Simulation summary

RuSi (space group Pm-3m), Be migration by the interstitial mechanism; PBEsol on r2SCAN geometries (remark: not checked against measurements); 3D migration barrier 0.97 eV; formation energy of the highest transition state for Be migration, referenced to bulk Be 4.83 eV
RuTi (space group Pm3̄m), Fe diffusion by exchange with a vacancy, replacing ruthenium, with a ruthenium-site vacancy as its partner; RPBE on r2SCAN geometries (remark: not checked against measurements; an upper bound; activation energies built on it missed their lab check); 3D migration barrier 3.94 eV; highest saddle-point energy for solute jumps, relative to the most stable solute–vacancy pair 3.20 eV
TiB2 (space group P6/mmm), Zr migration by the vacancy mechanism, on Ti's site, paired with a vacancy of Ti; optB86b-vdW on r2SCAN geometries (remark: not checked against measurements; activation energies built on it missed their lab check); migration energy in the (001) plane 6.25 eV; E_m (3D), upper bound 10.82 eV; highest saddle-point energy for solute jumps, relative to the most stable solute–vacancy pair 6.25 eV
iridium oxide (IrO₂) (space group P4₂/mnm), migration of the Sb interstitial; r2SCAN (remark: not checked against measurements; a structure wasn't relaxed in its final electronic state); activation energy for migration in the [001] direction 1.17 eV; 3D migration barrier 2.34 eV; formation energy of the highest transition state for Sb migration, referenced to bulk Sb 6.10 eV; energy of the true interstitial relative to the lowest-energy configuration, in which it occupies a host site 0.56 eV; direct interstitial hopping barrier (no intermediate substitutional configuration) 0.60 eV